| Compound | Space group | Method | Result |
|---|---|---|---|
| LaPbS2Cl | P2_1/m, #11 | HSE06 | mean S–neighbor distance (4 nearest neighbors) 2.840 Å |
| LiHg2TlSe3S | Cm, #8 | r2SCAN | mean S–neighbor distance (4 nearest neighbors) 2.535 Å; mean Se–neighbor distance (4 nearest neighbors) 2.644 Å |
| Ca2Cu4Se3S | Cm, #8 | HSE06 | mean S–neighbor distance (4 nearest neighbors) 2.409 Å; mean Se–neighbor distance (4 nearest neighbors) 2.513 Å |
| Rh4As4SeS3 | Cm | r2SCAN | mean S–neighbor distance (4 nearest neighbors) 2.411 Å; mean Se–neighbor distance (4 nearest neighbors) 2.460 Å |
| Cu2SiTeS2 | Cc, #9 | r2SCAN | mean S–neighbor distance (4 nearest neighbors) 2.277 Å; mean Te–neighbor distance (4 nearest neighbors) 2.531 Å |
| Be2Zn3CdSe3STe2 | P1, #1 | r2SCAN | mean S–neighbor distance (4 nearest neighbors) 2.322 Å |
| Mg2Hg4SeS5 | Cm | HSE06 | mean S–neighbor distance (4 nearest neighbors) 2.533 Å; mean Se–neighbor distance (4 nearest neighbors) 2.609 Å |
| Ag2Al2Se2TeS | P1 | r2SCAN | mean S–neighbor distance (4 nearest neighbors) 2.424 Å |
| Cd2Zn4SOTe4 | C2 | r2SCAN | mean S–neighbor distance (4 nearest neighbors) 2.558 Å; mean O–neighbor distance (4 nearest neighbors) 2.161 Å |
| Ag4Au2TaNbSe7S | Pm, #6 | r2SCAN | mean S–neighbor distance (4 nearest neighbors) 2.473 Å; mean Se–neighbor distance (4 nearest neighbors) 2.584 Å |
| Hg3ZnSeS2Te | Cm | r2SCAN | mean S–neighbor distance (4 nearest neighbors) 2.547 Å; mean Se–neighbor distance (4 nearest neighbors) 2.633 Å |